Calculated properties

When CF$_2$ adsorbed on hydroxylated α-quartz SiO$_2$(0001) with 9.7 geminal OH groups per nm² (coverage 0.70 per nm², intact) is calculated with CCSD(T)-corrected RPA+rSE//r²SCAN+rVV10 (remark: not checked against measurements; at best metastable, as a reacted form is lower in r2SCAN+rVV10), the adsorption energy (negative if bound) is -0.21 eV.